DFT results

Compound	Space group	Theory	Result
LiNpSe2	R-3m	HSE06	calculated least direct gap 1.53 eV
La2ZnMnO6	P2_1/c	HSE06	sizes of the largest moments within atomic spheres (Mn) 2.63 μB
Cs2Sn2O3	Pnma	r²SCAN+rVV10	electrons per atom (filled shells, O 2p) 5.1; band centre from the valence band top (filled shells, O 2p) -2.60 eV
KNaTeCl6	P312	r²SCAN + spin-orbit coupling	valence spin splitting 0.00 meV; conduction spin splitting 180 meV